First-principles data

Pbcn MgNb2O6(100) on Pca21 Bi2MoO6(120) was studied in r2SCAN+rVV10, where its ideal work of separation equals 1.52 J m-2, its shortest distance across the interface equals 1.90 angstrom and its potential step due to the interface dipole equals -1.94 eV.
Within HSE06 with spin–orbit coupling, the In₀.₇₅Al₀.₂₅P₀.₉₃₇₅Sb₀.₀₆₂₅/Cd₀.₃₇₅Mg₀.₆₂₅S₀.₈₇₅Te₀.₁₂₅ heterojunction grown on InP₀.₉₃₇₅Sb₀.₀₆₂₅(110) is found to have a valence band offset of In₀.₇₅Al₀.₂₅P₀.₉₃₇₅Sb₀.₀₆₂₅ with respect to Cd₀.₃₇₅Mg₀.₆₂₅S₀.₈₇₅Te₀.₁₂₅ of 0.768 eV, a calculated band gap of In₀.₇₅Al₀.₂₅P₀.₉₃₇₅Sb₀.₀₆₂₅ of 1.36 eV and a calculated band gap of Cd₀.₃₇₅Mg₀.₆₂₅S₀.₈₇₅Te₀.₁₂₅ of 2.27 eV.
Within r2SCAN+rVV10, B20 PdGa(110) covered by fcc Pt(110) is found to have an ideal work of separation of 4.27 J m-2, a shortest distance across the interface of 2.49 angstrom and a work function difference (Pt minus PdGa) of 1.04 eV.
a cubic Ir(110)/rhombohedral LaAlO₃(101̄4) Schottky contact was studied in r2SCAN+rVV10 with HSE06 band edges (remark: this method failed a lab check: a barrier's change between two metals on one substrate), where its Schottky barrier Φn equals 2.28 eV and its Schottky barrier Φp equals 2.97 eV.
Within r2SCAN+rVV10 with HSE06 band edges, F-43m DyNiSb(110) on Fd-3m Si(110) (remark: 4f levels left out) is found to have a valence band offset of DyNiSb with respect to Si of 0.291 eV and a conduction band offset of DyNiSb with respect to Si of -0.393 eV.
Within r2SCAN+rVV10, P63/mcm Hf5Al3N(10-10) on P-6m2 WC(10-11) is found to have an ideal work of separation of 3.80 J m-2, a shortest distance across the interface of 2.06 angstrom and a work function difference (Hf₅Al₃N minus WC) of 0.420 eV.
the GaP₀.₇₅As₀.₂₅/GaP₀.₃₇₅As₀.₆₂₅ heterojunction grown on AlAs(001) was studied in HSE06 with spin–orbit coupling, where its conduction band offset of GaP0.375As0.625 with respect to GaP0.75As0.25 equals 0.0488 eV, its valence band offset of GaP0.75As0.25 with respect to GaP0.375As0.625 equals -0.0897 eV, its calculated band gap of GaP0.75As0.25 equals 1.61 eV and its calculated band gap of GaP0.375As0.625 equals 1.57 eV.
Within r2SCAN+rVV10 with HSE06 band edges, P63/mmc MoS2(0001) on I4/mmm BaO2(001) is found to have a valence band offset of MoS₂ with respect to BaO₂ of 0.141 eV and a conduction band offset of MoS₂ with respect to BaO₂ of -2.27 eV.
the Mo(100)/GeSe monolayer contact was studied in r2SCAN+rVV10 with HSE06 band edges (remark: the sheet didn't stay whole; this method failed a lab check: a barrier's change between two contacts, against spectra), where its Schottky barrier Φn equals 1.10 eV and its Schottky barrier Φp equals 0.768 eV.
the cubic BaSe(100)/tetragonal CuGaSe₂(110) heterojunction was studied in r2SCAN+rVV10 with HSE06 band edges, where its valence band offset of BaSe with respect to CuGaSe₂ equals -0.867 eV and its conduction band offset of BaSe with respect to CuGaSe₂ equals 0.437 eV.
Within r2SCAN+rVV10, hexagonal Hf(0001) covered by hexagonal TaS₂(0001) is found to have an ideal work of separation of 3.39 J m-2, a shortest distance across the interface of 2.51 angstrom and a work function difference (TaS₂ minus Hf) of 1.49 eV.
Within r2SCAN+rVV10, tetragonal CuInSe₂(110) covered by orthorhombic Sr₂Ta₂O₇(010) is found to have an ideal work of separation of 0.669 J m-2, a shortest distance across the interface of 2.14 angstrom and a potential step due to the interface dipole of -1.35 eV.
Within r2SCAN+rVV10, tetragonal Cs₂HgO₂(110) covered by fcc Pd(100), fit 2 (remark: this method failed a lab check: work of separation) is found to have an ideal work of separation of 1.05 J m-2.
Within DFT-r2SCAN, LaRuSi (space group P4/nmm, tetragonal) is found to have a calculated band-gap energy of 0.00 eV.
Within r2SCAN+rVV10 with HSE06 band edges, the trigonal SrMg₂Bi₂(0001)/orthorhombic CaBr₂(110) heterojunction is found to have a valence band offset of SrMg₂Bi₂ with respect to CaBr₂ of 4.75 eV and a conduction band offset of SrMg₂Bi₂ with respect to CaBr₂ of -0.574 eV.
orthorhombic InS(010) covered by orthorhombic GeSe(100), fit 3 was studied in r2SCAN+rVV10, where its ideal work of separation equals 0.269 J m-2, its shortest distance across the interface equals 3.23 angstrom and its potential step due to the interface dipole equals -0.253 eV.
TiSi₂(001) [Fddd] covered by fcc Th(111), fit 4 was studied in r2SCAN+rVV10, where its ideal work of separation equals 2.87 J m-2, its shortest distance across the interface equals 2.76 angstrom and its work function difference (Th minus TiSi₂) equals -0.0693 eV.
Within r2SCAN+rVV10, cubic perovskite-structured KMgF₃(110) with a Pd(111) overlayer is found to have an interfacial distance of 2.19 angstrom.
Ca₃Hg₂ (space group P4/mbm, tetragonal) was studied in DFT-r2SCAN, where its net magnetization equals 0.00 μ_B/atom.
Within r2SCAN+rVV10, P63/mmc Tb(0001) on R-3m Y2C(0001) is found to have an ideal work of separation of 2.13 J m-2, a shortest distance across the interface of 3.84 angstrom and a work function difference (Tb minus Y₂C) of -0.653 eV.
Im-3m Nb(110) on P-1 HfZrO4(110) [baddeleyite (110)], fit 3 was studied in r2SCAN+rVV10 with HSE06 band edges (remark: this method failed a lab check: a barrier's change between two metals on one substrate), where its Schottky barrier Φn equals 1.20 eV and its Schottky barrier Φp equals 4.17 eV.
Fm-3m NiSi2(110) on Fm-3m RbI(110), fit 3 was studied in r2SCAN+rVV10 with HSE06 band edges (remark: this method failed a lab check: a barrier's change between two metals on one substrate), where its Schottky barrier Φn equals 1.86 eV and its Schottky barrier Φp equals 2.75 eV.
Within DFT-r2SCAN, Au on top of CdSe(101̄0) is found to have a specific interfacial energy of 0.577 J m-2.
Within a dielectric-dependent hybrid with spin–orbit coupling, SrSn0.25Ge0.75O3/SrHf0.25Ge0.75O3 on SrHf0.25Ge0.75O3(001) (remark: this method failed a lab check: barrier for electrons) is found to have a conduction band offset of SrHf₀.₂₅Ge₀.₇₅O₃ with respect to SrSn₀.₂₅Ge₀.₇₅O₃ of 1.60 eV.
the SnSe(010) [Cmcm]/cubic ZnFe₂O₄(100) heterojunction was studied in r2SCAN+rVV10 with HSE06 band edges, where its valence band offset of SnSe with respect to ZnFe₂O₄ equals 1.88 eV and its conduction band offset of SnSe with respect to ZnFe₂O₄ equals -0.521 eV.
Within r2SCAN+rVV10, Fm-3m SrO(100) on Pnma Sr2Sn(100) is found to have an ideal work of separation of 0.681 J m-2, a shortest distance across the interface of 2.45 angstrom and a potential step due to the interface dipole of -1.18 eV.
pyrochlore Ca₂Ta₂O₇(100) covered by tetragonal SrMoO₄(001) was studied in r2SCAN+rVV10, where its shortest distance across the interface equals 2.14 angstrom and its potential step due to the interface dipole equals 0.236 eV.
Within HSE06 with spin–orbit coupling, the AlN/Ga₀.₅₆₂₅Al₀.₄₃₇₅N heterojunction grown on AlN(0001) (remark: this method failed a lab check: barrier for holes) is found to have a valence band offset of AlN with respect to Ga0.5625Al0.4375N of -0.477 eV.
the Ge/Sn₀.₀₉₃₇₅Ge₀.₉₀₆₂₅ heterojunction grown on Ge(001) was studied in HSE06 with spin–orbit coupling, where its conduction band offset of Sn0.09375Ge0.90625 with respect to Ge equals -0.0601 eV, its valence band offset of Ge with respect to Sn0.09375Ge0.90625 equals -0.197 eV, its calculated band gap of Ge equals 0.716 eV and its calculated band gap of Sn0.09375Ge0.90625 equals 0.459 eV.
Within r2SCAN+rVV10, orthorhombic Sb₂Se₃(101) covered by monoclinic ZnAs₂(100) is found to have an ideal work of separation of 0.393 J m-2, a shortest distance across the interface of 2.51 angstrom and a potential step due to the interface dipole of -0.318 eV.
As measured, the interface of Si with LaAlO3 has a valence band offset of 3.2 eV (in size, film, XPS). As measured, the interface of Si with LaAlO3 (amorphous) has a conduction band offset of 1.8 eV (LaAlO3's edge is the higher, film). the rhombohedral LaAlO₃(112̄0)/cubic Si(110) heterojunction, fit 2 was studied in r2SCAN+rVV10 with HSE06 band edges, where its valence band offset of LaAlO₃ with respect to Si equals -4.40 eV and its conduction band offset of LaAlO₃ with respect to Si equals -0.270 eV.
orthorhombic MoO₃(100) covered by cubic CdSe(100) was studied in r2SCAN+rVV10, where its ideal work of separation equals 0.219 J m-2, its shortest distance across the interface equals 2.64 angstrom and its potential step due to the interface dipole equals -0.962 eV.